1. 2H-aluminum monophosphide (10-10), 10.1 Å slab: DFT (PBE) average nearest-neighbor distance 2.335 angstrom, film thickness t from the outermost nuclear positions 8.260 angstrom, separation of the closest pair of atoms 2.264 angstrom
2. HfSnSe2Te2 (space group Pm), sheet, 1 layer: PBE+D3(BJ) average nearest-neighbor distance 2.747 angstrom, vertical distance between the top and bottom atoms 3.438 angstrom, a-axis length 3.808 angstrom, lattice constant b 6.955 angstrom